Simulation summary

Si5Y3(130) surface (space group Fdd2), outermost layer Si, subsurface Y6Si8 by r²SCAN -> work function 3.87 eV
B6Fe3Tb4(110) surface (space group C2/m), outermost layer a half-occupied layer of B, subsurface Tb, Tb, 2 B and Fe by r²SCAN -> work function 2.52 eV
Ba2Ge4Pd5(110) surface (space group Cmce), outermost layer Pd, subsurface Ge and Ba by r²SCAN -> work function 3.33 eV
PbPt2O4 (space group P-1), (10-1) surface, ending in half a plane of Pb over O by r²SCAN -> work function 5.20 eV
In3S4(311) surface (space group Fd-3m), outermost layer a half-occupied layer of In, subsurface 3 S by r²SCAN -> work function 4.47 eV
As2PRu3Sc3(11-21) surface (space group P-62m), outermost layer 2 As, subsurface 2 Sc by r²SCAN -> work function 4.16 eV
GdCo2Ge2 (space group I4/mmm), (001) surface, ending in Ge over 2 Co by r²SCAN -> work function 4.64 eV
Cu2La3Sn2(011) surface (space group Immm), outermost layer La, subsurface Sn by r²SCAN -> work function 2.66 eV
Fe2Mo Laves phase(10-11) surface (space group P6_3/mmc), outermost layer Mo, subsurface MoFe by r²SCAN -> work function 4.26 eV
C15 GdRh2(311) surface, outermost layer a half-occupied layer of Rh, subsurface Gd by r²SCAN -> work function 3.75 eV
LuPd2Si2(101) surface (space group I4/mmm), outermost layer Lu, subsurface Pd by r²SCAN -> work function 2.85 eV
Sr6Nb7O21 (space group R-3), (21-31) surface, ending in Nb7O14 over Sr6O7 by r²SCAN -> work function 2.25 eV
NdPtSn (space group P-62m), (10-10) surface, ending in Nd over Pt by r²SCAN -> work function 3.00 eV
ZnVSF5 (space group P-1), (010) surface, ending in 2 F (out of 3 F) over V by r²SCAN -> work function 6.28 eV
NSc2Zr(011) surface (space group Immm), outermost layer a half-occupied layer of Zr, subsurface Sc by r²SCAN -> work function 3.27 eV
IrTm3(100) surface (space group Pnma), outermost layer 2 Tm, subsurface Ir by r²SCAN -> work function 2.80 eV